Crystal  Space group  System  Theory  Remark  Result
NbCo2Al3  P4/mmm  Cd(Al) defect (8-fold site), 1 out of 12  HISS  -  density of electronic states g(E) within roughly 0.4 eV on either side of the Fermi level 0.240 states/eV per atom
Rh2CuAl8  C2/m  -  r2SCAN+SOC  -  density of electronic states g(E) within roughly 0.4 eV on either side of the Fermi level 0.279 states/eV per atom
CaNi3CuB  P6/mmm  -  DFT-r2SCAN  -  density of electronic states g(E) within roughly 0.4 eV on either side of the Fermi level 0.361 states/eV per atom
Ru4IrNiAl6  P4mm  neutral Ru(Al) defect (site 2 of 6), supercell of 48 atoms  DFT-PBEsol  -  density of electronic states g(E) within roughly 0.4 eV on either side of the Fermi level 0.533 states/eV per atom; spin polarisation near the Fermi level -3.65 %; M_tot per cell 1.651 Bohr magnetons; maximum local spin moment 1.062 Bohr magnetons
Mg2Ir5AlB2  P4/mbm  Pt(Ir) defect (4-fold site), 1 out of 20  DFT-PBEsol  -  density of electronic states g(E) within roughly 0.4 eV on either side of the Fermi level 0.283 states/eV per atom
Ba5InAl5  P-6m2  -  mBEEF  -  density of electronic states g(E) within roughly 0.4 eV on either side of the Fermi level 0.621 states/eV per atom
SnGeSi3  C2/m  neutral v(Si) defect (next to 1 Ge and 3 Sn), supercell of 30 atoms  DFT-HSE06  -  density of electronic states g(E) within roughly 0.4 eV on either side of the Fermi level 0.166 states/eV per atom
Si7C5Ge2  Imm2  -  DFT-PBEsol  -  density of electronic states g(E) within roughly 0.4 eV on either side of the Fermi level 0.114 states/eV per atom
BaNi4O8  R-3m  -  rMS-RPBEl  -  density of electronic states g(E) within roughly 0.4 eV on either side of the Fermi level 0.480 states/eV per atom; spin polarisation near the Fermi level 24.32 %; maximum local spin moment 1.506 Bohr magnetons
RuIr2Cu2Al4  C2  Co substituting for Ru, 1 in 4  DFT-HSE06  doubtful: the cell isn't fully relaxed  density of electronic states g(E) within roughly 0.4 eV on either side of the Fermi level 0.415 states/eV per atom; spin polarisation near the Fermi level -7.69 %; M_tot per cell 4.613 Bohr magnetons; maximum local spin moment 1.879 Bohr magnetons
NbPt9Zn2  P4/mmm  Li(Zn) defect, 1 out of 4  r2SCAN+SOC  -  density of electronic states g(E) within roughly 0.4 eV on either side of the Fermi level 0.633 states/eV per atom
Y8NSe3S3  R-3m  neutral S(Se) defect, supercell of 30 atoms  HISS  -  density of electronic states g(E) within roughly 0.4 eV on either side of the Fermi level 0.283 states/eV per atom
ZrVRh6  P4/mmm  W(V) defect, 1 out of 4  DFT-HSE06  -  density of electronic states g(E) within roughly 0.4 eV on either side of the Fermi level 0.451 states/eV per atom
ZnVAlO4  Imma  neutral vanadium-on-Al antisite defect, supercell of 28 atoms  DFT (LDA)  -  density of electronic states g(E) within roughly 0.4 eV on either side of the Fermi level 0.412 states/eV per atom; spin polarisation near the Fermi level 91.53 %; M_tot per cell 10 Bohr magnetons; maximum local spin moment 1.784 Bohr magnetons
L21 Co2FeSi  -  Al(Co) defect, 1 out of 16  DFT (LDA)  -  density of electronic states g(E) within roughly 0.4 eV on either side of the Fermi level 1.224 states/eV per atom; spin polarisation near the Fermi level -64.80 %; M_tot per cell 36.35 Bohr magnetons; maximum local spin moment 2.486 Bohr magnetons
HfPo  P63/mmc  -  DFT-r2SCAN  -  density of electronic states g(E) within roughly 0.4 eV on either side of the Fermi level 0.390 states/eV per atom
Zr7CN6  C2/m  neutral Zr vacancy (site 1 of 4), 42-atom cell  r2SCAN+SOC  -  density of electronic states g(E) within roughly 0.4 eV on either side of the Fermi level 0.260 states/eV per atom
Zr2TaNbTe8  P-3m1  neutral Nb(Zr) defect, supercell of 36 atoms  rVV10  -  density of electronic states g(E) within roughly 0.4 eV on either side of the Fermi level 0.577 states/eV per atom
Zr2WMoC4  P2/m  neutral Zr(W) defect, supercell of 32 atoms  r2SCAN+D3(BJ)  -  density of electronic states g(E) within roughly 0.4 eV on either side of the Fermi level 0.310 states/eV per atom
Hf4Co7Ge6  Im-3m  Nb(Co) defect (6-fold site), 1 out of 14  DFT-r2SCAN  -  density of electronic states g(E) within roughly 0.4 eV on either side of the Fermi level 0.478 states/eV per atom
ScBiSe  P4/nmm  neutral O interstitial, 24-atom cell  DFT-HSE06  -  density of electronic states g(E) within roughly 0.4 eV on either side of the Fermi level 0.306 states/eV per atom
La4PtSeS2  P2/m  P(Se) defect, 1 out of 4  r2SCAN+SOC  -  density of electronic states g(E) within roughly 0.4 eV on either side of the Fermi level 0.650 states/eV per atom
Pd2Ni5  R-3m  -  DFT-PBEsol  -  density of electronic states g(E) within roughly 0.4 eV on either side of the Fermi level 1.490 states/eV per atom; spin polarisation near the Fermi level -62.87 %; maximum local spin moment 0.750 Bohr magnetons
Ti2FeRh5B2  P4/mbm  -  r2SCAN+rVV10  -  density of electronic states g(E) within roughly 0.4 eV on either side of the Fermi level 0.649 states/eV per atom; spin polarisation near the Fermi level -5.94 %; maximum local spin moment 3.391 Bohr magnetons